Computed values

CdLaLiSbAs [Pmmm, #47], superlattice period 2 + 2 | r2SCAN | density of states within about 0.4 eV of the Fermi level 0.325 states/eV per atom
NiPdGe2 [Pmc21, #26] | PBE | density of states within about 0.4 eV of the Fermi level 0.324 states/eV per atom
Zr2S2SeTe [Cm, #8] | r2SCAN+D3(BJ) | density of states within about 0.4 eV of the Fermi level 0.185 states/eV per atom
AgCu2Sn [Pmm2] | PBE | density of states within about 0.4 eV of the Fermi level 0.268 states/eV per atom
Hg2Nb3Zr3 [R-3, #148], superlattice period 2 + 2 | LDA | density of states within about 0.4 eV of the Fermi level 0.993 states/eV per atom
CoFeBeSi [F-43m, #216] | rSCAN (remark: doubtful) | density of states within about 0.4 eV of the Fermi level 0.465 states/eV per atom
WSiC2 [I-42d] | r2SCAN+SOC | density of states within about 0.4 eV of the Fermi level 0.533 states/eV per atom
PtPdGe2 [Pmc21, #26], superlattice period 1 + 1 | MS2 | density of states within about 0.4 eV of the Fermi level 0.289 states/eV per atom
Ga6NbTa [Cmmm, #65], superlattice period 1 + 1 | r2SCAN | density of states within about 0.4 eV of the Fermi level 0.180 states/eV per atom
MoHfN2 [P-6m2, #187] | PBE | density of states within about 0.4 eV of the Fermi level 0.571 states/eV per atom
Co2HfSi [P4/mmm, #123] | r2SCAN | density of states within about 0.4 eV of the Fermi level 0.592 states/eV per atom
PdCuSnBi [P3m1] | r2SCAN | density of states within about 0.4 eV of the Fermi level 0.379 states/eV per atom
PbAg [P4/mmm, #123], superlattice period 1 + 1 | SCAN | density of states within about 0.4 eV of the Fermi level 0.336 states/eV per atom | Drude plasma energy (mean over directions) 7.604 eV | Drude plasma energy (in the basal plane) 7.572 eV | Drude plasma energy (along c) 7.666 eV | resistivity times mean free path, ρλ (mean over directions) 11.26 10⁻¹⁶ Ω m² | resistivity times mean free path, ρλ (in the basal plane) 11.39 10⁻¹⁶ Ω m²
Cr3Si-type PtNb3 | rSCAN | density of states within about 0.4 eV of the Fermi level 1.059 states/eV per atom
CoRhMn2 [Fm-3m, #225] | rSCAN | density of states within about 0.4 eV of the Fermi level 0.778 states/eV per atom | spin polarisation near the Fermi level 41.61 % | largest spin moment on one atom 3.472 μB
TiVSiGe [Pmmn], 1 + 1 superlattice | revTPSS | density of states within about 0.4 eV of the Fermi level 0.614 states/eV per atom